First-principles data

When Os on the Fe site (site 3 of 5) in triclinic Fe10O11 (P-1, triclinic) (1 of 20 replaced) is calculated with LDA (remark: not the ground state), the electronic DOS in a window of about ±0.4 eV centered on the Fermi energy is 0.709 states/eV per atom, the spin polarisation near the Fermi level is -49.29 %, the net spin magnetic moment per cell is 79.36 Bohr magnetons and the maximum spin magnetic moment on a single atom is 3.722 Bohr magnetons.